amorphous SiO2 with 4.1 OH per nm², C atom (in C3H7Cl2Si; bonded to 2 H, C and Si) of the adsorbed product of the step O-H* + Si(nPr)Cl3 → O-Si(nPr)Cl2* + HCl, coverage 0.69 per nm² by r²SCAN ΔSCF on r²SCAN+rVV10 geometries (remark: its lab check passed, but had no case like this; one small patch, and a learned potential made the glass; the surface is metastable, as it has a lower form; the product may have lower forms) → carbon 1s ionisation energy referred to the adsorbate-free surface's vacuum level after calibration against a single measured line 290.08 eV